r²SCAN on r²SCAN+rVV10 geometries predicts that adsorbed atomic S on amorphous Al<sub>2</sub>O<sub>3</sub> surface at a coverage of 7.2 OH per nm² (coverage = 0.90/nm2) (remark: one small patch, and a learned potential made the glass; the surface is metastable, as it has a lower form; at best metastable, as a reacted form is lower) has an adsorbate-induced VL shift vs. the surface before adsorption of 0.39 eV.
r²SCAN on r²SCAN+rVV10 geometries gives intact adsorbed trisilylamine on pristine p(2×2)-reconstructed Si(100) with buckled dimers (coverage = 0.85/nm2) (remark: at best metastable, as a reacted form is lower) an adsorbate-induced VL shift vs. the surface before adsorption of -0.93 eV.
r²SCAN on r²SCAN+rVV10 geometries predicts that the adsorbed product of the step O-Hf(NEtMe)3* + tBuOH → O-Hf(NEtMe)2(OtBu)* + HNEtMe (earlier: Hf(NEtMe)4 binds at O-H and loses NEtMe as HNEtMe) on α-cristobalite SiO<sub>2</sub>(101) surface with 4.9 single silanol groups per nm² (coverage = 0.61/nm2) (remark: the product may have lower forms) has an adsorbate-induced VL shift vs. the surface before adsorption of -0.42 eV.
r²SCAN on r²SCAN+rVV10 geometries predicts that intact adsorbed tricarbonyl(2,3-dimethylbutadiene)ruthenium on HfO<sub>2</sub>(-111) (monoclinic, hydroxylated, 2.3 terminal OH nm⁻² + 2.3 bridging OH nm⁻²) (coverage = 0.76/nm2) has an adsorbate-induced VL shift vs. the surface before adsorption of -0.70 eV.